DFT results

Q: What does r2SCAN give for the B-ditantalum pentoxide(001) surface (10.7 Å thick film)?
A: The ionization energy is 8.7 eV.

Experimentally, AlAs (F-43m) has an ionisation energy of 6 eV.
Task: estimate the PBEsol+D3(BJ) result for the (110) surface of AlAs (aluminium arsenide) (12.2 Å thick film).
Answer: ionization energy 5.3 eV

Task: estimate the r²SCAN+D4 result for the α-aluminum(III) oxide(0001) surface [R-3c, #167] (8.7 Å thick film).
Answer: ionization energy 7.0 eV

Q: What does vdW-DF2 give for the (11-20) surface of gray As [R-3m] (13.3 Å film) (remark: doubtful: the k-points may have missed a band edge, or a crossing of bands)?
A: The ionization energy is 4.9 eV.